Simulation summary

We ran r2SCAN meta-GGA on In$_6$PAs$_5$ (C222) (remark: doubtful: the gap is so narrow that the bands may be inverted) and found that its CBM effective mass is 0.02 m₀. We ran r2SCAN meta-GGA on Ca2P2O7 (C2/m) and found that its CBM effective mass is 0.53 m₀. When ScZn3GaO6 (R3m) is calculated with DFT (PBEsol), the CBM effective mass is 0.28 m₀. When MgCdO2 (I-42d) is calculated with DFT-LDA, the CBM effective mass is 0.23 m₀. We ran r2SCAN meta-GGA on SrGe2Te3 (P-3m1) and found that its CBM effective mass is 0.22 m₀. When CsK$_2$LiCl$_4$ (Cmmm) is calculated with DFT (PBEsol), the CBM effective mass is 0.44 m₀. When ordered In$_{0.6}$Ga$_{0.4}$As (Imm2) is calculated with r2SCAN meta-GGA (remark: doubtful: the gap is so narrow that the bands may be inverted), the CBM effective mass is 0.02 m₀. Experiment gives In0.6Ga0.4As (alloy, F-43m) an electron mass of 0.038 m_e (300 K, n-type, n = 1e18 to 1e19 cm-3, infrared reflectivity). We ran BLYP on ordered Mg$_{0.5}$Hg$_{0.5}$Te (Pmn2$_1$) (remark: doubtful: the gap is so narrow that the bands may be inverted) and found that its CBM effective mass is 0.05 m₀.